formula & space group & case & experiment & method & remark & result \\
\hline
Cs2Cd2InAlTe6 & C2/c & temperature: 300 & - & Boltzmann equation in r²SCAN & - & average lattice thermal conductivity at room temperature from the Boltzmann transport equation with r2SCAN 0.28 W m⁻¹ K⁻¹; lowest principal lattice thermal conductivity at room temperature from the phonon Boltzmann equation with r2SCAN force constants 0.18 W m⁻¹ K⁻¹; ratio of maximum to minimum directional lattice thermal conductivity at room temperature from the Boltzmann transport equation with the r2SCAN functional 1.78; average frequency-normalised phonon broadening at room temperature at the r2SCAN level 6.0 %; r2SCAN coherence fraction κ$_{C}$/(κ$_{P}$ + κ$_{C}$) at room temperature 44 % \\
PtLi$_{2}$O$_{3}$ & Fddd & temperature: 300 & - & Boltzmann equation in r²SCAN & - & average lattice thermal conductivity at room temperature from the Boltzmann transport equation with r2SCAN 4.15 W m⁻¹ K⁻¹; smallest principal value of the lattice thermal conductivity tensor at room temperature calculated with the r²SCAN functional 3.80 W m⁻¹ K⁻¹; ratio of maximum to minimum directional lattice thermal conductivity at room temperature from the Boltzmann transport equation with the r2SCAN functional 1.16; average relative linewidth ⟨Γ/ω⟩ at room temperature from the r2SCAN phonon Boltzmann equation 5.27 % \\
AcAs & Fm$\bar{3}$m & temperature: 300 & - & Boltzmann equation in r²SCAN+rVV10 & - & average lattice thermal conductivity at room temperature from the Boltzmann transport equation with r2SCAN 11.44 W m⁻¹ K⁻¹; lowest principal lattice thermal conductivity at room temperature from the phonon Boltzmann equation with r2SCAN force constants 11.44 W m⁻¹ K⁻¹; ratio of maximum to minimum directional lattice thermal conductivity at room temperature from the Boltzmann transport equation with the r2SCAN functional 1.00; average relative linewidth ⟨Γ/ω⟩ at room temperature from the r2SCAN phonon Boltzmann equation 0.70 %; relative coherence contribution to the lattice thermal conductivity at room temperature (BTE, r2SCAN) 0.00 % \\
AlGaO$_{3}$ & P6$_{3}$/mmc & temperature: 300, grain: 20 & - & Boltzmann equation in r²SCAN & - & average lattice thermal conductivity at room temperature from the Boltzmann transport equation with r2SCAN 11.86 W m⁻¹ K⁻¹; lowest principal lattice thermal conductivity at room temperature from the phonon Boltzmann equation with r2SCAN force constants 11.81 W m⁻¹ K⁻¹; ratio of maximum to minimum directional lattice thermal conductivity at room temperature from the Boltzmann transport equation with the r2SCAN functional 1.01; average relative linewidth ⟨Γ/ω⟩ at room temperature from the r2SCAN phonon Boltzmann equation 2.19 %; relative coherence contribution to the lattice thermal conductivity at room temperature (BTE, r2SCAN) 4.66 %; isotropically averaged lattice contribution to the thermal conductivity for a crystallite size of 20 nm at room temperature (DFT, r2SCAN) 6.4 W m⁻¹ K⁻¹ \\
CaSO$_{4}$ & I4$_{1}$/amd & temperature: 300 & CaSO4 (anhydrite, Cmcm): thermal conductivity = 5.6 W/(m K) (298 K, k11 tensor component) & Boltzmann equation in r²SCAN & - & average lattice thermal conductivity at room temperature from the Boltzmann transport equation with r2SCAN 7.10 W m⁻¹ K⁻¹; smallest principal value of the lattice thermal conductivity tensor at room temperature calculated with the r²SCAN functional 5.70 W m⁻¹ K⁻¹; ratio of maximum to minimum directional lattice thermal conductivity at room temperature from the Boltzmann transport equation with the r2SCAN functional 1.76; average relative linewidth ⟨Γ/ω⟩ at room temperature from the r2SCAN phonon Boltzmann equation 1.87 %; relative coherence contribution to the lattice thermal conductivity at room temperature (BTE, r2SCAN) 4.96 % \\
Mn$_{2}$BPN$_{4}$ & I$\bar{4}$ & temperature: 300 & - & Boltzmann equation in r²SCAN & without scattering by spins & average lattice thermal conductivity at room temperature from the Boltzmann transport equation with r2SCAN 44.67 W m⁻¹ K⁻¹; smallest principal value of the lattice thermal conductivity tensor at room temperature calculated with the r²SCAN functional 42.3 W m⁻¹ K⁻¹; ratio of maximum to minimum directional lattice thermal conductivity at room temperature from the Boltzmann transport equation with the r2SCAN functional 1.08 \\
rock-salt MgTe & - & temperature: 300 & - & Boltzmann equation in r²SCAN+rVV10 & - & average lattice thermal conductivity at room temperature from the Boltzmann transport equation with r2SCAN 5.14 W m⁻¹ K⁻¹; lowest principal lattice thermal conductivity at room temperature from the phonon Boltzmann equation with r2SCAN force constants 5.14 W m⁻¹ K⁻¹; ratio of maximum to minimum directional lattice thermal conductivity at room temperature from the Boltzmann transport equation with the r2SCAN functional 1.00; average relative linewidth ⟨Γ/ω⟩ at room temperature from the r2SCAN phonon Boltzmann equation 7.06 %; relative coherence contribution to the lattice thermal conductivity at room temperature (BTE, r2SCAN) 2.04 % \\
ordered K$_{0.5}$Na$_{0.5}$AlBiSb$_{3}$ & Pmn2$_{1}$ & temperature: 300 & - & Boltzmann equation in r²SCAN+rVV10 & - & average lattice thermal conductivity at room temperature from the Boltzmann transport equation with r2SCAN 0.89 W m⁻¹ K⁻¹; lowest principal lattice thermal conductivity at room temperature from the phonon Boltzmann equation with r2SCAN force constants 0.46 W m⁻¹ K⁻¹; ratio of maximum to minimum directional lattice thermal conductivity at room temperature from the Boltzmann transport equation with the r2SCAN functional 3.74; average relative linewidth ⟨Γ/ω⟩ at room temperature from the r2SCAN phonon Boltzmann equation 2.69 %; relative coherence contribution to the lattice thermal conductivity at room temperature (BTE, r2SCAN) 9.46 % \\
ordered Sr$_{2}$AgHg$_{0.5}$Cd$_{1.5}$V$_{3}$O$_{12}$ & C2/c & temperature: 300 & - & Boltzmann equation in r²SCAN & - & average lattice thermal conductivity at room temperature from the Boltzmann transport equation with r2SCAN 0.99 W m⁻¹ K⁻¹; lowest principal lattice thermal conductivity at room temperature from the phonon Boltzmann equation with r2SCAN force constants 0.87 W m⁻¹ K⁻¹; ratio of maximum to minimum directional lattice thermal conductivity at room temperature from the Boltzmann transport equation with the r2SCAN functional 1.20; average frequency-normalised phonon broadening at room temperature at the r2SCAN level 6.0 %; r2SCAN coherence fraction κ$_{C}$/(κ$_{P}$ + κ$_{C}$) at room temperature 65 % \\
AlSi$_{2}$C$_{2}$N & R3m & temperature: 300 & - & Boltzmann equation in r²SCAN & - & average lattice thermal conductivity at room temperature from the Boltzmann transport equation with r2SCAN 279.75 W m⁻¹ K⁻¹; smallest principal value of the lattice thermal conductivity tensor at room temperature calculated with the r²SCAN functional 214.5 W m⁻¹ K⁻¹; ratio of maximum to minimum directional lattice thermal conductivity at room temperature from the Boltzmann transport equation with the r2SCAN functional 1.46; average relative linewidth ⟨Γ/ω⟩ at room temperature from the r2SCAN phonon Boltzmann equation 0.16 %; relative coherence contribution to the lattice thermal conductivity at room temperature (BTE, r2SCAN) 0.03 % \\
Hf$_{2}$BiLaO$_{7}$ & P4$_{3}$ & temperature: 300 & - & Boltzmann equation in r²SCAN & - & average lattice thermal conductivity at room temperature from the Boltzmann transport equation with r2SCAN 1.02 W m⁻¹ K⁻¹; lowest principal lattice thermal conductivity at room temperature from the phonon Boltzmann equation with r2SCAN force constants 0.98 W m⁻¹ K⁻¹; ratio of maximum to minimum directional lattice thermal conductivity at room temperature from the Boltzmann transport equation with the r2SCAN functional 1.13; average frequency-normalised phonon broadening at room temperature at the r2SCAN level 6.8 %; r2SCAN coherence fraction κ$_{C}$/(κ$_{P}$ + κ$_{C}$) at room temperature 64 % \\
LaSiP$_{3}$ & Pna2$_{1}$ & temperature: 300 & - & Boltzmann equation in r²SCAN & - & average lattice thermal conductivity at room temperature from the Boltzmann transport equation with r2SCAN 5.49 W m⁻¹ K⁻¹; smallest principal value of the lattice thermal conductivity tensor at room temperature calculated with the r²SCAN functional 2.85 W m⁻¹ K⁻¹; maximum-to-minimum directional phonon thermal conductivity ratio at room temperature from the r²SCAN functional 2.9; average frequency-normalised phonon broadening at room temperature at the r2SCAN level 0.9 %; relative coherence contribution to the lattice thermal conductivity at room temperature (BTE, r2SCAN) 3.14 % \\
ordered Ge$_{2.5}$Si$_{3.5}$As & P3m1 & temperature: 300 & - & Boltzmann equation in r²SCAN+D4 & - & average lattice thermal conductivity at room temperature from the Boltzmann transport equation with r2SCAN 45.94 W m⁻¹ K⁻¹; smallest principal value of the lattice thermal conductivity tensor at room temperature from r²SCAN with van der Waals interactions 3.75 W m⁻¹ K⁻¹; ratio of maximum to minimum directional lattice thermal conductivity at room temperature from the Boltzmann transport equation with the r2SCAN functional 17.86; mean phonon Γ/ω (r2SCAN+vdW, 300 K) 0.3 %; relative coherence contribution to the lattice thermal conductivity at room temperature (BTE, r2SCAN) 0.16 % \\
ZrSiO$_{4}$ & I4$_{1}$/amd & temperature: 300 & thermal conductivity = 0.05 W/(cm K) (zircon, ceramic) & Boltzmann equation in r²SCAN & - & average lattice thermal conductivity at room temperature from the Boltzmann transport equation with r2SCAN 21.54 W m⁻¹ K⁻¹; lowest principal lattice thermal conductivity at room temperature from the phonon Boltzmann equation with r2SCAN force constants 20.22 W m⁻¹ K⁻¹; ratio of maximum to minimum directional lattice thermal conductivity at room temperature from the Boltzmann transport equation with the r2SCAN functional 1.20; average relative linewidth ⟨Γ/ω⟩ at room temperature from the r2SCAN phonon Boltzmann equation 0.90 %; relative coherence contribution to the lattice thermal conductivity at room temperature (BTE, r2SCAN) 2.00 % \\
calcite-type GaBO3 & R-3c & temperature: 300 & - & Boltzmann equation in r²SCAN & - & average lattice thermal conductivity at room temperature from the Boltzmann transport equation with r2SCAN 17.14 W m⁻¹ K⁻¹; lowest principal lattice thermal conductivity at room temperature from the phonon Boltzmann equation with r2SCAN force constants 16.95 W m⁻¹ K⁻¹; ratio of maximum to minimum directional lattice thermal conductivity at room temperature from the Boltzmann transport equation with the r2SCAN functional 1.03; average relative linewidth ⟨Γ/ω⟩ at room temperature from the r2SCAN phonon Boltzmann equation 1.09 %; relative coherence contribution to the lattice thermal conductivity at room temperature (BTE, r2SCAN) 2.10 % \\
andalusite (Al$_{2}$SiO$_{5}$) & - & temperature: 300, grain: 20 & thermal conductivity = 7.58 W/(m K) (andalusite, 293 K) & Boltzmann equation in r²SCAN & - & average lattice thermal conductivity at room temperature from the Boltzmann transport equation with r2SCAN 11.22 W m⁻¹ K⁻¹; lowest principal lattice thermal conductivity at room temperature from the phonon Boltzmann equation with r2SCAN force constants 7.43 W m⁻¹ K⁻¹; ratio of maximum to minimum directional lattice thermal conductivity at room temperature from the Boltzmann transport equation with the r2SCAN functional 1.94; average relative linewidth ⟨Γ/ω⟩ at room temperature from the r2SCAN phonon Boltzmann equation 1.81 %; relative coherence contribution to the lattice thermal conductivity at room temperature (BTE, r2SCAN) 7.31 %; isotropically averaged lattice contribution to the thermal conductivity for a crystallite size of 20 nm at room temperature (DFT, r2SCAN) 4.4 W m⁻¹ K⁻¹ \\
AlSbO$_{4}$ & I4$_{1}$md & temperature: 300 & - & Boltzmann equation in r²SCAN & - & average lattice thermal conductivity at room temperature from the Boltzmann transport equation with r2SCAN 28.55 W m⁻¹ K⁻¹; lowest principal lattice thermal conductivity at room temperature from the phonon Boltzmann equation with r2SCAN force constants 27.24 W m⁻¹ K⁻¹; ratio of maximum to minimum directional lattice thermal conductivity at room temperature from the Boltzmann transport equation with the r2SCAN functional 1.15; average relative linewidth ⟨Γ/ω⟩ at room temperature from the r2SCAN phonon Boltzmann equation 0.74 %; relative coherence contribution to the lattice thermal conductivity at room temperature (BTE, r2SCAN) 1.83 % \\
ZnAg$_{2}$GeTe$_{4}$ & I$\bar{4}$ & temperature: 300 & - & Boltzmann equation in r²SCAN & - & average lattice thermal conductivity at room temperature from the Boltzmann transport equation with r2SCAN 1.47 W m⁻¹ K⁻¹; lowest principal lattice thermal conductivity at room temperature from the phonon Boltzmann equation with r2SCAN force constants 1.47 W m⁻¹ K⁻¹; ratio of maximum to minimum directional lattice thermal conductivity at room temperature from the Boltzmann transport equation with the r2SCAN functional 1.00; average relative linewidth ⟨Γ/ω⟩ at room temperature from the r2SCAN phonon Boltzmann equation 3.78 %; relative coherence contribution to the lattice thermal conductivity at room temperature (BTE, r2SCAN) 5.68 % \\
MgSi$_{10}$C$_{10}$ & P3m1 & temperature: 300 & - & Boltzmann equation in r²SCAN & - & average lattice thermal conductivity at room temperature from the Boltzmann transport equation with r2SCAN 108.28 W m⁻¹ K⁻¹; smallest principal value of the lattice thermal conductivity tensor at room temperature calculated with the r²SCAN functional 48.52 W m⁻¹ K⁻¹; maximum-to-minimum directional phonon thermal conductivity ratio at room temperature from the r²SCAN functional 2.8; average frequency-normalised phonon broadening at room temperature at the r2SCAN level 0.2 %; relative coherence contribution to the lattice thermal conductivity at room temperature (BTE, r2SCAN) 0.22 % \\
In$_{2}$B$_{3}$Se$_{3}$ & P$\bar{1}$ & temperature: 300 & - & Boltzmann equation in r²SCAN & - & average lattice thermal conductivity at room temperature from the Boltzmann transport equation with r2SCAN 0.76 W m⁻¹ K⁻¹; average frequency-normalised phonon broadening at room temperature at the r2SCAN level 2.3 %; r2SCAN coherence fraction κ$_{C}$/(κ$_{P}$ + κ$_{C}$) at room temperature 16 % \\
AlHg$_{2}$CsSe$_{4}$ & P3$_{1}$21 & temperature: 300 & - & Boltzmann equation in r²SCAN & - & average lattice thermal conductivity at room temperature from the Boltzmann transport equation with r2SCAN 0.52 W m⁻¹ K⁻¹; lowest principal lattice thermal conductivity at room temperature from the phonon Boltzmann equation with r2SCAN force constants 0.23 W m⁻¹ K⁻¹; ratio of maximum to minimum directional lattice thermal conductivity at room temperature from the Boltzmann transport equation with the r2SCAN functional 2.84; average frequency-normalised phonon broadening at room temperature at the r2SCAN level 2.8 % \\
GaB$_{4}$N$_{5}$ & I$\bar{4}$m2 & temperature: 300, grain: 20 & - & Boltzmann equation in r²SCAN & - & average lattice thermal conductivity at room temperature from the Boltzmann transport equation with r2SCAN 179.46 W m⁻¹ K⁻¹; lowest principal lattice thermal conductivity at room temperature from the phonon Boltzmann equation with r2SCAN force constants 83.05 W m⁻¹ K⁻¹; ratio of maximum to minimum directional lattice thermal conductivity at room temperature from the Boltzmann transport equation with the r2SCAN functional 2.74; average relative linewidth ⟨Γ/ω⟩ at room temperature from the r2SCAN phonon Boltzmann equation 0.15 %; relative coherence contribution to the lattice thermal conductivity at room temperature (BTE, r2SCAN) 0.15 %; isotropically averaged lattice contribution to the thermal conductivity for a crystallite size of 20 nm at room temperature (DFT, r2SCAN) 28.8 W m⁻¹ K⁻¹ \\
alpha-Al$_{2}$O$_{3}$ & - & temperature: 300 & thermal conductivity = 0.29 W/(cm K) (ceramic, sintered) & Boltzmann equation in r²SCAN & - & average lattice thermal conductivity at room temperature from the Boltzmann transport equation with r2SCAN 36.49 W m⁻¹ K⁻¹; lowest principal lattice thermal conductivity at room temperature from the phonon Boltzmann equation with r2SCAN force constants 35.33 W m⁻¹ K⁻¹; ratio of maximum to minimum directional lattice thermal conductivity at room temperature from the Boltzmann transport equation with the r2SCAN functional 1.10; average relative linewidth ⟨Γ/ω⟩ at room temperature from the r2SCAN phonon Boltzmann equation 0.72 %; relative coherence contribution to the lattice thermal conductivity at room temperature (BTE, r2SCAN) 1.67 % \\
ordered W$_{0.5}$Mo$_{0.5}$S$_{2}$ & P$\bar{3}$m1 & temperature: 300 & - & Boltzmann equation in r²SCAN+rVV10 & - & average lattice thermal conductivity at room temperature from the Boltzmann transport equation with r2SCAN 97.19 W m⁻¹ K⁻¹; lowest principal lattice thermal conductivity at room temperature from the phonon Boltzmann equation with r2SCAN force constants 1.01 W m⁻¹ K⁻¹; κ$_{L}$,max/κ$_{L}$,min (r2SCAN+vdW, 300 K) 143.7; mean phonon Γ/ω (r2SCAN+vdW, 300 K) 0.2 %; relative coherence contribution to the lattice thermal conductivity at room temperature (BTE, r2SCAN) 0.06 % \\
Ag2ZnGeSe4 & I-4 & temperature: 300 & - & Boltzmann equation in r²SCAN & - & average lattice thermal conductivity at room temperature from the Boltzmann transport equation with r2SCAN 0.56 W m⁻¹ K⁻¹; lowest principal lattice thermal conductivity at room temperature from the phonon Boltzmann equation with r2SCAN force constants 0.49 W m⁻¹ K⁻¹; ratio of maximum to minimum directional lattice thermal conductivity at room temperature from the Boltzmann transport equation with the r2SCAN functional 1.22; average relative linewidth ⟨Γ/ω⟩ at room temperature from the r2SCAN phonon Boltzmann equation 5.91 %; relative coherence contribution to the lattice thermal conductivity at room temperature (BTE, r2SCAN) 23.62 % \\
ZnAl2GeN4 & I-4 & temperature: 300 & - & Boltzmann equation in r²SCAN & - & average lattice thermal conductivity at room temperature from the Boltzmann transport equation with r2SCAN 71.46 W m⁻¹ K⁻¹; smallest principal value of the lattice thermal conductivity tensor at room temperature calculated with the r²SCAN functional 70.3 W m⁻¹ K⁻¹; ratio of maximum to minimum directional lattice thermal conductivity at room temperature from the Boltzmann transport equation with the r2SCAN functional 1.05; average relative linewidth ⟨Γ/ω⟩ at room temperature from the r2SCAN phonon Boltzmann equation 0.39 %; relative coherence contribution to the lattice thermal conductivity at room temperature (BTE, r2SCAN) 0.14 % \\
CuBeAuSiTe4 & I-4, #82 & temperature: 300 & - & Boltzmann equation in r²SCAN+rVV10 & - & average lattice thermal conductivity at room temperature from the Boltzmann transport equation with r2SCAN 1.76 W m⁻¹ K⁻¹; lowest principal lattice thermal conductivity at room temperature from the phonon Boltzmann equation with r2SCAN force constants 1.43 W m⁻¹ K⁻¹; ratio of maximum to minimum directional lattice thermal conductivity at room temperature from the Boltzmann transport equation with the r2SCAN functional 1.34; average relative linewidth ⟨Γ/ω⟩ at room temperature from the r2SCAN phonon Boltzmann equation 2.42 %; relative coherence contribution to the lattice thermal conductivity at room temperature (BTE, r2SCAN) 4.27 % \\
ordered TlAgHg$_{0.5}$Zn$_{1.5}$As$_{2}$Se$_{6}$ & C2 & temperature: 300 & - & Boltzmann equation in r²SCAN & - & average lattice thermal conductivity at room temperature from the Boltzmann transport equation with r2SCAN 0.29 W m⁻¹ K⁻¹; lowest principal lattice thermal conductivity at room temperature from the phonon Boltzmann equation with r2SCAN force constants 0.29 W m⁻¹ K⁻¹; ratio of maximum to minimum directional lattice thermal conductivity at room temperature from the Boltzmann transport equation with the r2SCAN functional 1.02; average relative linewidth ⟨Γ/ω⟩ at room temperature from the r2SCAN phonon Boltzmann equation 5.52 %; relative coherence contribution to the lattice thermal conductivity at room temperature (BTE, r2SCAN) 53.62 % \\
BiSn$_{3}$CsSb$_{2}$ & Pnma & temperature: 300 & - & Boltzmann equation in r²SCAN & - & average lattice thermal conductivity at room temperature from the Boltzmann transport equation with r2SCAN 0.78 W m⁻¹ K⁻¹; lowest principal lattice thermal conductivity at room temperature from the phonon Boltzmann equation with r2SCAN force constants 0.19 W m⁻¹ K⁻¹; ratio of maximum to minimum directional lattice thermal conductivity at room temperature from the Boltzmann transport equation with the r2SCAN functional 9.14; average relative linewidth ⟨Γ/ω⟩ at room temperature from the r2SCAN phonon Boltzmann equation 1.46 %; relative coherence contribution to the lattice thermal conductivity at room temperature (BTE, r2SCAN) 7.99 % \\
Rb5AlO4 & P21/c & temperature: 300 & - & Boltzmann equation in r²SCAN & - & average lattice thermal conductivity at room temperature from the Boltzmann transport equation with r2SCAN 0.64 W m⁻¹ K⁻¹; lowest principal lattice thermal conductivity at room temperature from the phonon Boltzmann equation with r2SCAN force constants 0.58 W m⁻¹ K⁻¹; ratio of maximum to minimum directional lattice thermal conductivity at room temperature from the Boltzmann transport equation with the r2SCAN functional 1.19; average frequency-normalised phonon broadening at room temperature at the r2SCAN level 5.5 %; r2SCAN coherence fraction κ$_{C}$/(κ$_{P}$ + κ$_{C}$) at room temperature 43 % \\
Hg3ZnS4 & I-42m & temperature: 300 & - & Boltzmann equation in r²SCAN+rVV10 & - & average lattice thermal conductivity at room temperature from the Boltzmann transport equation with r2SCAN 0.46 W m⁻¹ K⁻¹; lowest principal lattice thermal conductivity at room temperature from the phonon Boltzmann equation with r2SCAN force constants 0.40 W m⁻¹ K⁻¹; ratio of maximum to minimum directional lattice thermal conductivity at room temperature from the Boltzmann transport equation with the r2SCAN functional 1.21; average relative linewidth ⟨Γ/ω⟩ at room temperature from the r2SCAN phonon Boltzmann equation 7.40 %; relative coherence contribution to the lattice thermal conductivity at room temperature (BTE, r2SCAN) 33.91 % \\
Ba4SnP4 & P-43n & temperature: 300 & - & Boltzmann equation in r²SCAN+rVV10 & - & average lattice thermal conductivity at room temperature from the Boltzmann transport equation with r2SCAN 1.55 W m⁻¹ K⁻¹; lowest principal lattice thermal conductivity at room temperature from the phonon Boltzmann equation with r2SCAN force constants 1.55 W m⁻¹ K⁻¹; ratio of maximum to minimum directional lattice thermal conductivity at room temperature from the Boltzmann transport equation with the r2SCAN functional 1.00; mean phonon Γ/ω (r2SCAN+vdW, 300 K) 3.2 % \\